Simulation summary

Calculations on IrBaCsH6 [No. 216] with r2SCAN yield an E_form of -0.58 eV atom⁻¹.

With r2SCAN, we obtain for ordered Zn0.75Hg0.25Se [No. 8] a harmonic average of the effective mass of holes over crystal directions of 0.259 m_0, a highest zone-center phonon frequency of the computed cell of 214.4 1/cm and a formation energy referenced to the P63mc phases of ZnSe and HgSe of 20.36 meV atom⁻¹.

Calculations on NbRu2RhAl2 [P4mm] with PET-OMat-S (machine-learned potential) yield an E_form of -0.65 eV atom⁻¹.

Calculations on Au2Cs3Br [No. 71] with vdW-DF3-opt1 (remark: without LO-TO splitting) yield a highest phonon wavenumber at q = 0 (without LO–TO splitting) of 88 1/cm.

Calculations on CuNiRuTa [No. 47] with RPA@r2SCAN yield an E_form of -0.20 eV atom⁻¹.

With r2SCAN, we obtain for Al2Y2Se [No. 166] a ρ_ph(300 K) in the ab plane of 44.74 μΩ-cm, a phonon-induced electrical resistivity in the c direction at 300 K of 48.71 μΩ-cm, an EPC constant λ of 0.370 and an electron MFP at 300 K of 6.921 nm.

With r2SCAN, we obtain for LaInOTe2 [Aem2] an average volume per atom of 27.0 Å^3/atom.

With GFN1-xTB (tight binding), we obtain for MoTiSSe3 [No. 156] (+0.8% biaxial strain in the (0001) plane) (remark: doubtful: it relaxed to a cell whose proportions differ from the given one's by over 8%) a density of states within about 0.2 eV of the Fermi energy of 0.653 states/eV per atom, an E_strain of 1.283 meV atom⁻¹ and a ⟨σ_∥⟩ (tension positive) of 1.158 GPa.